- tetragonal Ni₂RhGa (P4/mmm): DFT-r2SCAN bulk modulus 204 GPa
- monoclinic C₁₂H₁₆Cl₃N₈Ru (C2/c): DFT-HSE06 calculated least direct gap 2.06 eV
- Y3Cu (Cmcm): DFT-r2SCAN largest spin moment within a sphere 0.23 μB
- monoclinic Mg₂NiGa₆ (C2/m): DFT-r2SCAN unscreened plasma energy of free electrons 6.50 eV, least unscreened plasma energy over polarisations 5.61 eV, lowest plasmon 14.25 eV, plasmonic quality −ε1/ε2 at 633 nm 0.56, sunlight absorbed by an opaque piece 26 %, daylight through a 10 nm film 13 %